Calculated properties

PbGeSe<sub>3</sub> [P2/m, #10]; rev-vdW-DF2; crystallographic density D<sub>x</sub> 6.809 g/cm3; mean NN distance 2.721 angstrom; cell length a 7.178 angstrom; b-axis length 3.946 angstrom; lattice parameter c 9.077 angstrom; conventional unit-cell parameter β 101.4 °
Ga<sub>7</sub>AlCd<sub>6</sub>Pt<sub>2</sub>Sr<sub>4</sub> [I-42m, #121]; r2SCAN meta-GGA; crystallographic density D<sub>x</sub> 7.065 g/cm3; mean NN distance 2.821 angstrom; cell length a 6.398 angstrom; lattice parameter c 22.16 angstrom; average nearest-neighbor distance around Ga (CN = 4) 2.667 angstrom; average nearest-neighbor distance around Al (CN = 4) 2.749 angstrom
AlPd<sub>5</sub>CuLa<sub>2</sub> [Cm, #8]; r2SCAN meta-GGA; crystallographic density D<sub>x</sub> 8.833 g/cm3; mean NN distance 2.610 angstrom; cell length a 9.828 angstrom; b-axis length 5.795 angstrom; lattice parameter c 5.946 angstrom; conventional unit-cell parameter β 90.89 °
BiNi<sub>2</sub>Hf<sub>2</sub>Sb [C2/m, #12]; r2SCAN+D3(BJ); crystallographic density D<sub>x</sub> 10.54 g/cm3; mean NN distance 2.573 angstrom; cell length a 8.021 angstrom; b-axis length 6.390 angstrom; lattice parameter c 10.65 angstrom; conventional unit-cell parameter β 111.7 °
Li<sub>6</sub>AsPS<sub>2</sub>Se<sub>6</sub> [Cm, #8]; HSE06 hybrid DFT; crystallographic density D<sub>x</sub> 3.163 g/cm3; mean NN distance 2.293 angstrom; cell length a 10.55 angstrom; b-axis length 8.269 angstrom; lattice parameter c 8.249 angstrom; conventional unit-cell parameter β 90.87 °
Zn<sub>3</sub>Hg<sub>2</sub>MgCaS<sub>7</sub> [Cm, #8]; HSE06 hybrid DFT; crystallographic density D<sub>x</sub> 4.502 g/cm3; mean NN distance 2.410 angstrom; cell length a 29.26 angstrom; b-axis length 4.028 angstrom; lattice parameter c 5.650 angstrom; conventional unit-cell parameter β 101.0 °
SnPbBiLaO<sub>6</sub> [R3, #146]; r2SCAN meta-GGA; crystallographic density D<sub>x</sub> 8.186 g/cm3; mean NN distance 2.181 angstrom; cell length a 6.110 angstrom; average nearest-neighbor distance around La (CN = 6) 2.473 angstrom; average nearest-neighbor distance around Bi (CN = 6) 2.406 angstrom
Fr2NiH2F2 [Fmmm]; HSE06 hybrid DFT; crystallographic density D<sub>x</sub> 5.122 g/cm3; mean NN distance 2.084 angstrom; cell length a 8.292 angstrom; b-axis length 8.993 angstrom; lattice parameter c 9.473 angstrom; ⟨d<sub>NN</sub>⟩ for H 1.564 angstrom
Ag4Si2TeSe5 [Cm]; r2SCAN meta-GGA; crystallographic density D<sub>x</sub> 5.439 g/cm3; mean NN distance 2.416 angstrom; cell length a 7.478 angstrom; b-axis length 12.22 angstrom; lattice parameter c 7.474 angstrom; conventional unit-cell parameter β 115.4 °
Ga6PSb4As [C2]; HSE06 hybrid DFT; crystallographic density D<sub>x</sub> 5.323 g/cm3; mean NN distance 2.492 angstrom; cell length a 13.30 angstrom; b-axis length 5.944 angstrom; lattice parameter c 8.415 angstrom; conventional unit-cell parameter β 108.4 °
Zn<sub>2</sub>Mg<sub>3</sub>SSe<sub>4</sub> [C2, #5]; GGA-PBEsol; crystallographic density D<sub>x</sub> 3.838 g/cm3; mean NN distance 2.430 angstrom; cell length a 12.79 angstrom; b-axis length 5.761 angstrom; lattice parameter c 9.093 angstrom; conventional unit-cell parameter β 134.6 °
Zn<sub>3</sub>AuPdNi [I4/mmm, #139]; r2SCAN meta-GGA; crystallographic density D<sub>x</sub> 11.28 g/cm3; mean NN distance 2.600 angstrom; cell length a 3.939 angstrom; lattice parameter c 21.19 angstrom; average nearest-neighbor distance around Au (CN = 13) 2.800 angstrom; average nearest-neighbor distance around Pd (CN = 13) 2.796 angstrom
Li2CdSiTe3Se [Cm]; HSE06 hybrid DFT; crystallographic density D<sub>x</sub> 4.461 g/cm3; mean NN distance 2.489 angstrom; cell length a 8.539 angstrom; b-axis length 8.712 angstrom; lattice parameter c 7.433 angstrom; conventional unit-cell parameter β 124.0 °
ordered Ir<sub>3</sub>Te<sub>1.5</sub>S<sub>0.5</sub> [R3, #146]; r2SCAN meta-GGA; crystallographic density D<sub>x</sub> 13.65 g/cm3; mean NN distance 2.485 angstrom; cell length a 6.475 angstrom; lattice parameter c 15.76 angstrom; average nearest-neighbor distance around Te (CN = 6) 2.634 angstrom; average nearest-neighbor distance around S (CN = 6) 2.454 angstrom
Y<sub>6</sub>C<sub>3</sub>BrCl<sub>5</sub> [Cm, #8]; HSE06+D3; crystallographic density D<sub>x</sub> 4.090 g/cm3; mean NN distance 2.613 angstrom; cell length a 6.406 angstrom; b-axis length 11.10 angstrom; lattice parameter c 9.681 angstrom; conventional unit-cell parameter β 102.8 °
AlGa<sub>2</sub>Ag<sub>3</sub>SeS<sub>5</sub> [P1, #1]; r2SCAN meta-GGA; crystallographic density D<sub>x</sub> 4.610 g/cm3; mean NN distance 2.351 angstrom; cell length a 5.785 angstrom; b-axis length 5.788 angstrom; lattice parameter c 16.20 angstrom; average nearest-neighbor distance around Se (CN = 4) 2.529 angstrom
MoNb<sub>3</sub>Ti<sub>2</sub>Si<sub>2</sub> [C2, #5]; r2SCAN meta-GGA; crystallographic density D<sub>x</sub> 6.921 g/cm3; mean NN distance 2.570 angstrom; cell length a 7.084 angstrom; b-axis length 7.069 angstrom; lattice parameter c 5.046 angstrom; conventional unit-cell parameter β 90.12 °
Au<sub>4</sub>SiGeO<sub>6</sub> [P1, #1]; r2SCAN meta-GGA; crystallographic density D<sub>x</sub> 9.177 g/cm3; lattice parameter c 6.584 angstrom; average nearest-neighbor distance around Si (CN = 4) 1.639 angstrom
Ba3HfTiMnO9 [P3m1]; GGA-PBEsol; crystallographic density D<sub>x</sub> 7.296 g/cm3; mean NN distance 2.120 angstrom; cell length a 5.640 angstrom; lattice parameter c 6.917 angstrom; average nearest-neighbor distance around Hf (CN = 6) 2.069 angstrom; average nearest-neighbor distance around Ti (CN = 6) 1.984 angstrom
FeCrW<sub>2</sub>Mn<sub>12</sub> [Imm2, #44]; GGA-PBEsol; crystallographic density D<sub>x</sub> 10.36 g/cm3; mean NN distance 2.404 angstrom; cell length a 5.714 angstrom; b-axis length 7.969 angstrom; lattice parameter c 7.992 angstrom; average nearest-neighbor distance around Fe (CN = 14) 2.621 angstrom
Zn<sub>6</sub>CuRuCa<sub>2</sub> [C2/m, #12]; r2SCAN meta-GGA; crystallographic density D<sub>x</sub> 5.388 g/cm3; mean NN distance 2.509 angstrom; cell length a 10.79 angstrom; b-axis length 6.253 angstrom; lattice parameter c 6.835 angstrom; conventional unit-cell parameter β 121.6 °
ordered Mo<sub>0.5</sub>W<sub>1.5</sub>S<sub>3</sub> [Pm, #6]; r2SCAN meta-GGA; crystallographic density D<sub>x</sub> 8.358 g/cm3; mean NN distance 2.396 angstrom; cell length a 6.155 angstrom; b-axis length 3.215 angstrom; lattice parameter c 8.647 angstrom; conventional unit-cell parameter β 102.8 °
Cd<sub>8</sub>Te<sub>3</sub>Se<sub>4</sub>S [P3m1, #156]; r2SCAN meta-GGA; crystallographic density D<sub>x</sub> 5.508 g/cm3; mean NN distance 2.657 angstrom; cell length a 8.859 angstrom; lattice parameter c 7.231 angstrom; average nearest-neighbor distance around S (CN = 4) 2.569 angstrom; average nearest-neighbor distance around Te (CN = 4) 2.809 angstrom
Al<sub>4</sub>Ga<sub>2</sub>PdLa [P4/mmm, #123]; r2SCAN meta-GGA; crystallographic density D<sub>x</sub> 5.418 g/cm3; mean NN distance 2.614 angstrom; average nearest-neighbor distance around Pd (CN = 8) 2.555 angstrom